r²SCAN+rVV10 gives C₆H₉N₅Pd in P1̄ (P = 8 GPa) (remark: doubtful) a hole mass (harmonic mean over directions) of 2.052 m_e.
LDA+SOC gives Cs₂AgAuS₂ in P6̄m2 an elastic constant C44 of 17.64 GPa, a Poisson's ratio (Hill average) of 0.352, a longitudinal speed of sound in a polycrystal of 3.188 km/s, a transverse speed of sound in a polycrystal of 1.522 km/s and an elastic Debye temperature of 170.3 K.
SevenNet-0+D3(BJ) (machine-learned potential) predicts that Cd₃Be₂Se₅ in Imm2 has a volume of 23.1 Å³ per atom.
r²SCAN+rVV10 predicts that NbPt in Pm3̄m has a density of states within about 0.2 eV of the Fermi level of 1.444 states/eV per atom and a mean Fermi velocity of 4.599 10⁵ m/s.
PBEsol predicts that elpasolite Cs₂KGaF₆ (+2% uniaxial deformation along [001]) has an energy relative to the unstrained cell of 0.996 meV/atom and a uniaxial stress, positive in tension of 1.139 GPa.
PBEsol gives CuGa₂SbSe₂ in I4̄m2 a reflectance at 589 nm of 33.09 %, a refractive index at 589 nm of 3.574, an extinction coefficient at 589 nm of 0.666, a refractive index at 193 nm of 1.361 and an extinction coefficient at 193 nm of 2.262.
PBEsol gives AgSn in P6₃/mmc a volume of 22.4 Å³ per atom.
LDA gives Cu₆AlSn in P6̄m2 a volume of 12.6 Å³ per atom.